First-principles data

amorphous ZrO₂/amorphous SiO₂ heterostructure, Zr atom (bonded to 6 O at 1.95 to 2.46 Å and 1 H at 1.98 Å; bonded to the added H; 1.4 Å into the amorphous ZrO2 from the interface) at interstitial H (charge -1; 3.1 Å into the amorphous ZrO2 from the interface) in a stack by hybrid DFT (HSE06) (remark: one small model of the interface) => IAO-derived net atomic charge q(Zr) in the ground state 1.55 e
HF + Si(OH)₂(OSiH₃)(CH₂CH₂CH₂NH₂) → SiF(OH)₂(CH₂CH₂CH₂NH₂) + SiH₃(OH) (in water), 1 M undissociated species in pure water, implicit solvent only by ωB97M-V/C-PCM//B3LYP-D4 (remark: checked against only a few measurements) => ΔG_rxn at 25 °C -32.0 kJ/mol
monolayer NbOBr₂ in the NbOI₂ structure, at +2% strain along the metal-oxygen chain axis with the other axis held, in a form with the cell's two metals shifted opposite ways, on the polar form's lattice by r2SCAN+rVV10 (remark: not checked against measurements) => total energy with respect to the polar structure 15.89 meV per 8-atom cell
tetragonal SrTiO₃ [I4/mcm, #140], Ag_{Ti} center, net magnetization 1 μB (q = -2), 0 μB (q = -3) by DFT (r2SCAN) (remark: depends on the cell's size; may include a distortion of the host itself; such values missed their lab check) => ΔE_rel at q = -2, initial geometry q = -3 0.83 eV, electron–phonon coupling strength (Huang–Rhys factor) in charge state -2, from the geometry of charge state -3 37, effective phonon energy ħΩ in charge state -2, along the -2/-3 configuration coordinate 15 meV, ΔE_rel at q = -3, initial geometry q = -2 0.85 eV, electron–phonon coupling strength (Huang–Rhys factor) in charge state -3, from the geometry of charge state -2 35, effective phonon energy ħΩ in charge state -3, along the -2/-3 configuration coordinate 17 meV